- SrGa2 in P6/mmm: PET-OMAD-S (machine-learned potential) G_VRH 27.08 GPa, VRH-averaged elastic modulus E 66.21 GPa, elastic constant C11 96.20 GPa, elastic constant C12 25.75 GPa, elastic constant C13 22.67 GPa, elastic constant C33 46.12 GPa
- MgZnSiO4 in Cm: MACE-MPA-0+D3(BJ) (machine-learned potential) G_VRH 62.60 GPa, VRH-averaged elastic modulus E 167.2 GPa, polycrystalline Poisson's ratio ν (Hill average) 0.335, polycrystalline longitudinal sound velocity 7.780 km/s, polycrystalline transverse sound velocity 3.875 km/s, Debye temperature from elastic wave velocities 594.1 K
- GeSi5Sn2 in No. 1: DFT (PBEsol) G_VRH 43.91 GPa, VRH-averaged elastic modulus E 109.4 GPa, ω_max(Γ) of the simulation cell 451.9 1/cm, energy per atom referenced to the Amm2 atomic arrangement 5.802 meV/atom, polycrystalline Poisson's ratio ν (Hill average) 0.246, Vickers hardness (empirical model) 6.630 GPa
- KTlZn2P2 in P-3m1, on the lattice of RbTlZn2P2: PET-OMat-S (machine-learned potential) G_VRH 18.71 GPa, VRH-averaged elastic modulus E 47.23 GPa, elastic constant C11 95.06 GPa, elastic constant C12 30.40 GPa, elastic constant C13 11.94 GPa, elastic constant C33 37.34 GPa
- CrNi6Pd in No. 123: PET-OMat-S (machine-learned potential) G_VRH 83.29 GPa, VRH-averaged elastic modulus E 217.7 GPa, polycrystalline Poisson's ratio ν (Hill average) 0.307, polycrystalline longitudinal sound velocity 5.684 km/s, polycrystalline transverse sound velocity 2.999 km/s, Debye temperature from elastic wave velocities 443.0 K
- GaIn4N5 in No. 82: PET-OMat-S (machine-learned potential) G_VRH 63.26 GPa, VRH-averaged elastic modulus E 162.7 GPa, elastic constant C11 194.8 GPa, elastic constant C12 82.69 GPa, elastic constant C13 101.9 GPa, elastic constant C33 177.4 GPa
- InScSe4Tl2 in No. 10: DFT (PBEsol) G_VRH 23.07 GPa, VRH-averaged elastic modulus E 59.69 GPa, polycrystalline Poisson's ratio ν (Hill average) 0.294, polycrystalline longitudinal sound velocity 3.332 km/s, polycrystalline transverse sound velocity 1.800 km/s, Debye temperature from elastic wave velocities 202.5 K
- FeMoTi6 in No. 139: PET-OMat-S (machine-learned potential) G_VRH 36.57 GPa, VRH-averaged elastic modulus E 99.79 GPa, elastic constant C11 166.4 GPa, elastic constant C12 129.3 GPa, elastic constant C13 84.71 GPa, elastic constant C33 178.0 GPa
- Al6Co2Ir3Ni in No. 6: PET-OMat-S (machine-learned potential) G_VRH 82.77 GPa, VRH-averaged elastic modulus E 217.3 GPa, polycrystalline Poisson's ratio ν (Hill average) 0.313, polycrystalline longitudinal sound velocity 5.549 km/s, polycrystalline transverse sound velocity 2.895 km/s, Debye temperature from elastic wave velocities 412.0 K
- KLiNb2Se6 in No. 146: SevenNet-0 (machine-learned potential) G_VRH 6.23 GPa, VRH-averaged elastic modulus E 16.47 GPa, elastic constant C11 33.03 GPa, elastic constant C12 12.94 GPa, elastic constant C13 7.60 GPa, elastic constant C33 21.14 GPa
- Mn4VFeSi2N2 in I422: PET-OMat-S (machine-learned potential) G_VRH 93.38 GPa, VRH-averaged elastic modulus E 239.0 GPa, elastic constant C11 369.4 GPa, elastic constant C12 128.0 GPa, elastic constant C13 87.95 GPa, elastic constant C33 297.6 GPa
- KNbO4Rb2 in No. 121: r2SCAN meta-GGA G_VRH 7.89 GPa, VRH-averaged elastic modulus E 21.90 GPa, elastic constant C11 39.11 GPa, elastic constant C12 26.32 GPa, elastic constant C13 28.75 GPa